Within rev-vdW-DF2, an ordered monolayer of the alkyne C10H18 (R-C≡CH → RCC* + ½ H2, R = octyl) on (111) face of bare platinum (grafting density 4.28 molecules/nm², 2 per simulation cell) (remark: this kind of calculation missed its lab check) is found to have a monolayer thickness (from the uncoated surface's top atom to the molecules', not counting H) of 9.8 Å.
Within r2SCAN-D4/SMD//B3LYP-D4 with no outer waters, the aqueous conversion of [Zr(C4H3O6)(OH)2(H2O)2]⁻ (distorted pentagonal bipyramidal, singlet, ligand bound by 1 alcohol O, 1 alcohol OH and 1 carboxyl O, protonated at coordinated alcohol O) to [Zr(C4H4O6)(OH)3]⁻ (octahedral, singlet, ligand bound by 1 alcohol OH and 2 carboxyl O, protonated at alcohol O and coordinated alcohol O) (balanced by liquid water; ligand, in any protonation state: L-tartrate) (remark: not checked against measurements) is found to have a standard Gibbs energy change at 25 °C of -15.7 kJ/mol.
Within RPBE//rev-vdW-DF2, COOH adsorbed on the Si/Ti termination of Ti5Si3(0001) (remark: the same calculation in rev-vdW-DF2 missed its lab check; the program warned about an electronic state) is found to have a formation energy (against H2O(g), CH4(g) and H2(g)) of 1.18 eV.
Within TASK on r2SCAN+rVV10 geometries, 2H-WS2 (space group P63/mmc) with I replacing 1% of the S atoms (3.7×10²⁰ cm⁻³) (neutral dopants periodically arranged in the layered bulk, cell fixed to the undoped r2SCAN+rVV10 one, spin-orbit interaction omitted) (remark: not checked against measurements; its carriers are neither clearly free nor bound) is found to have a shift of the valence band edge on doping (aligned at the host's cores) of -0.011 eV, a spectral weight kept by the valence band edge of 99 %, a share of the valence band edge on I of 0.1 % and a spin splitting of the valence band edge (minority minus majority) of 0.013 eV.
Within r2SCAN meta-GGA, an O atom (bonded to 1 Ga and 3 Zn; 2.60 Å from the defect) at an O vacancy holding one H (charge -1; as H on metal; the missing O was bonded to 4 Zn; nearest metals Zn at 1.8 Å, Zn at 1.8 Å, Zn at 2.0 Å, Zn at 2.2 Å and Ga at 3.1 Å) in Ga-Zn-O in the amorphous phase (Ga:Zn at. ratio 1:2) (remark: such values missed their lab check; a learned potential made the glass; it may ionize in a larger cell; metals trap two of the electrons, and in HSE06 such forms are almost never as stable as charge +1) is found to have a quadrupole coupling C_Q of ¹⁷O of 2.54 MHz and a field-gradient asymmetry η of 0.85.
crystalline GaAlAs2 (P-4m2) with 3.4×10²⁰ cm⁻³ of Si impurities at 3.12% Ga-site occupancy (atomically ordered alloy, neutral dopants on a regular lattice, r2SCAN cell of the dopant-free crystal, SOC off) was studied in TASK on r2SCAN geometries (remark: the same calculation in HSE06 missed its lab check), where its theoretical change in the band gap (undoped host with as many electrons in jellium) equals -0.008 eV.
Within ωB97M-V/C-PCM//B3LYP-D4, neutral aqueous hydrolysis of Si(OH)3–OSi(OH)2F (a cluster mimicking SiO2) at the Si–O bond (3 additional explicit water molecules, pure water, associative mechanism) (remark: this method missed its lab check) is found to have a Gibbs energy barrier at 25 °C (largest rise from the reactants or any minimum reached first) of 86.8 kJ/mol and a log10 of the Eyring rate per bond in s⁻¹ (25 °C, in pure water) of -2.4.
Within LAK ΔSCF on r2SCAN geometries, the nearest metal to an H on metal at an O vacancy holding one H (charge +1) in amorphous multicomponent oxide with In, Ga and Zn cations in a mole ratio of 2:1:2 (remark: not checked against measurements; a learned potential made the glass; some sites include a lasting rearrangement of the glass) is found to have a scatter (1σ) of the core-level Ga 2p binding-energy shift (over 9 sites where that is Ga) of 0.12 eV, a scatter (1σ) of the core-level In 3d binding-energy shift (over 4 sites where that is In) of 0.20 eV and a scatter (1σ) of the core-level Zn 2p binding-energy shift (over 8 sites where that is Zn) of 0.26 eV.